## RhLa2Si3 [P6/mmm], neutral vacant Rh site, 24-atom supercell
r2SCAN+SOC results
density of states within about 0.4 eV of the Fermi level: 0.448 states/eV per atom

## ScCo4Zn [F-43m]
LDA results
density of states within about 0.4 eV of the Fermi level: 1.302 states/eV per atom
spin polarisation near the Fermi level: -50.80 %
largest spin moment on one atom: 1.077 μB

## Al4Co2TaTi [P4mm]
r2SCAN results
density of states within about 0.4 eV of the Fermi level: 0.620 states/eV per atom

## PbSnCd2As2Sb2 [C2]
revTPSS results
density of states within about 0.4 eV of the Fermi level: 0.145 states/eV per atom

## Ge3C2 [I-4m2], neutral vacant C site (site 1 of 2), 50-atom supercell
HSE06 results
density of states within about 0.4 eV of the Fermi level: 0.110 states/eV per atom

## Pt6Ni2Sr4Si3Ge5 [Fmm2]
vdW-DF3-opt2 results
density of states within about 0.4 eV of the Fermi level: 0.527 states/eV per atom

## CuRhIrSi [F-43m], neutral vacant Cu site, 32-atom supercell
r2SCAN+SOC results
remark: doubtful: the average over energy may be far from the value at the Fermi level itself, and can even change the other way
density of states within about 0.4 eV of the Fermi level: 0.454 states/eV per atom

## Sn4As3S [Cmmm], Fe substituting for Sn (next to 5 As and 1 S), 1 in 16
PBEsol results
density of states within about 0.4 eV of the Fermi level: 0.409 states/eV per atom
spin polarisation near the Fermi level: -7.00 %
net spin moment of the cell: 0.874 μB
largest spin moment on one atom: 1.028 μB

## NbTi2Mg [P4/mmm], Zr-on-Ti substitution, 1 out of 16
PBEsol results
density of states within about 0.4 eV of the Fermi level: 1.255 states/eV per atom

## Ru4Zr5Sc [P4/mmm], Hf-on-Zr substitution (site 3 of 3), 1 out of 20
PBEsol results
density of states within about 0.4 eV of the Fermi level: 0.766 states/eV per atom

## Al3Pd2La [P6/mmm], Li-on-Pd substitution, 1 out of 12
PBEsol results
density of states within about 0.4 eV of the Fermi level: 0.466 states/eV per atom

## Ti2Hf5C3N4 [R3m], Zr-on-Hf substitution (site 5 of 5), doped with 20% zirconium
optB88-vdW results
density of states within about 0.4 eV of the Fermi level: 0.279 states/eV per atom

## rhombohedral CuLaO3, Gd-on-La substitution, 1 out of 8
PBEsol results
density of states within about 0.4 eV of the Fermi level: 0.265 states/eV per atom
spin polarisation near the Fermi level: -0.21 %
net spin moment of the cell: 6.973 μB
largest spin moment on one atom: 6.881 μB

## Sc2InS [R-3m], Se substituting for S, 1 in 7
r2SCAN results
density of states within about 0.4 eV of the Fermi level: 0.472 states/eV per atom

## Sn2Si3C2Ge3 [I-4m2], Ga substituting for Si (next to 4 C), 1 in 15
PBEsol results
density of states within about 0.4 eV of the Fermi level: 0.119 states/eV per atom

## Ti6C5 [C2/m]
HSE06 results
density of states within about 0.4 eV of the Fermi level: 0.219 states/eV per atom

## Pd6MnCr [P4/mmm], Fe-on-Mn substitution, 1 out of 4
PBEsol results
density of states within about 0.4 eV of the Fermi level: 1.128 states/eV per atom
spin polarisation near the Fermi level: 35.81 %
net spin moment of the cell: 26.77 μB
largest spin moment on one atom: 3.908 μB

## La6AuGa [C2/m], Li substituting for Au, 1 in 4
r2SCAN+SOC results
remark: doubtful: the cells may differ in a second way, such as a distortion that only some of them made, so their differences needn't come from the stated change
density of states within about 0.4 eV of the Fermi level: 1.153 states/eV per atom

## CuPdSrGe2 [I-4m2], In-on-Ge substitution, 1 out of 10
r2SCAN+SOC results
density of states within about 0.4 eV of the Fermi level: 0.418 states/eV per atom

## H-phase AlTi2C, Mg-on-Ti substitution, 1 out of 16
HISS results
density of states within about 0.4 eV of the Fermi level: 0.272 states/eV per atom

## ZrHfCTe [P-3m1], neutral vacant C site (next to 6 Zr), 32-atom supercell
OFR2 results
density of states within about 0.4 eV of the Fermi level: 0.372 states/eV per atom

## TiCu2Te3, I-on-Te substitution (next to 3 Cu and 2 Ti) in a sheet, doped with 16.7% iodine
PBEsol results
density of states within about 0.4 eV of the Fermi level: 0.581 states/eV per atom

## PdTi4S8 [C2/m], Cl-on-S substitution (site 1 of 3), 1 out of 16
PBEsol results
density of states within about 0.4 eV of the Fermi level: 0.399 states/eV per atom

## La8Rh5Co [I-4], Mn substituting for Rh (site 1 of 2), 1 in 10
r2SCAN results
density of states within about 0.4 eV of the Fermi level: 0.645 states/eV per atom
spin polarisation near the Fermi level: -8.57 %
net spin moment of the cell: 3.647 μB
largest spin moment on one atom: 4.106 μB

## FeCo2Si [Fm-3m], Sn-on-Si substitution, 1 out of 8
PBEsol results
density of states within about 0.4 eV of the Fermi level: 1.069 states/eV per atom
spin polarisation near the Fermi level: -64.55 %
net spin moment of the cell: 42.18 μB
largest spin moment on one atom: 2.754 μB

## CaAlSi [I41md], Ga substituting for Si, 1 in 10
r2SCAN results
density of states within about 0.4 eV of the Fermi level: 0.359 states/eV per atom

## Sn3GaZr5 [P63/mcm], Hf-on-Zr substitution (8-fold site), 1 out of 20
r2SCAN results
density of states within about 0.4 eV of the Fermi level: 0.595 states/eV per atom

## AgIrBa2N [P4/mmm]
PBEsol results
density of states within about 0.4 eV of the Fermi level: 0.381 states/eV per atom

## MgLa2YO [P4/mmm], neutral Y-on-Mg antisite, 40-atom cell
PBEsol results
density of states within about 0.4 eV of the Fermi level: 0.841 states/eV per atom

## HfZrSe2Te2 [Pm]
LDA results
density of states within about 0.4 eV of the Fermi level: 0.229 states/eV per atom

## Al8Mo3 [C2/m]
PBEsol results
remark: doubtful: the average over energy may be far from the value at the Fermi level itself, and can even change the other way
density of states within about 0.4 eV of the Fermi level: 0.199 states/eV per atom

## NiFeGe [P-62m]
r2SCAN+rVV10 results
density of states within about 0.4 eV of the Fermi level: 0.651 states/eV per atom
spin polarisation near the Fermi level: -49.43 %
largest spin moment on one atom: 2.696 μB